tetragonal FePt2(110) surface (I4/mmm) (9.6 Å thick film) was studied in HSEsol, where its DOS near E_F (about ±0.2 eV) equals 0.348 states/eV per atom, its spin polarization ratio near the Fermi energy equals -22.14 % and its largest atomic spin magnetic moment equals 3.705 μB.

tetragonal CaRuB(101) surface (P4/nmm) (10.6 Å thick film) was studied in mBEEF, where its DOS near E_F (about ±0.2 eV) equals 0.452 states/eV per atom.

Within rVV10, a sheet of MnTa2S6 (C2/m) (1 layer) is found to have a DOS near E_F (about ±0.2 eV) of 0.298 states/eV per atom, a spin polarization ratio near the Fermi energy of -61.31 % and a largest atomic spin magnetic moment of 1.458 μB.

The (11-20) surface of In2GeSTe2 (P3m1) (8.3 Å film) was studied in optPBE-vdW, where its DOS near E_F (about ±0.2 eV) equals 0.295 states/eV per atom.

Within hybrid DFT (HSE06), rhombohedral CaCu2Al(11-20) surface (R-3m) (12.6 Å thick film) is found to have a DOS near E_F (about ±0.2 eV) of 0.467 states/eV per atom.

Within DFT-PBEsol, the (100) surface of Zr2TiSi2 (P4/mbm) (3.4 Å film) is found to have a DOS near E_F (about ±0.2 eV) of 1.395 states/eV per atom.

tetragonal Au8Ge (I4/mmm) was studied in EV93 (remark: doubtful), where its DOS near E_F (about ±0.2 eV) equals 0.301 states/eV per atom.

cubic Mn2FeGe(110) surface (F-43m) (10.0 Å thick film) was studied in DFT-PBEsol (remark: doubtful), where its DOS near E_F (about ±0.2 eV) equals 0.914 states/eV per atom, its spin polarization ratio near the Fermi energy equals 11.91 % and its largest atomic spin magnetic moment equals 2.852 μB.

Within r2SCAN+SOC, tetragonal Sc4AgZn(110) surface (P4/mmm) (9.2 Å thick film) is found to have a DOS near E_F (about ±0.2 eV) of 1.221 states/eV per atom.

The (100) surface of Ti3Bi (I4/mcm) (10.7 Å film) was studied in hybrid DFT (HSE06), where its DOS near E_F (about ±0.2 eV) equals 0.861 states/eV per atom.

The (11-20) surface of TiCuAl (P-6m2) (8.4 Å film) was studied in DFT-PBEsol, where its DOS near E_F (about ±0.2 eV) equals 1.001 states/eV per atom.

Within hybrid DFT (HSE06), TaV3Ga2C2 (P3m1) is found to have a DOS near E_F (about ±0.2 eV) of 0.430 states/eV per atom.